With DFT-HSE06, we obtain for As≡Si3 in place of •Si≡Si3 near the (001) Si/HfO2 interface (top interface HfO2/Si(001), no. 1, 0.6 Å on the Si side) (remark: one site in one model; not checked against measurements) a passivation reaction energy (negative if exothermic) exchanging atoms with grey As and Si (Fermi level at mid-gap of Si) of -1.40 eV.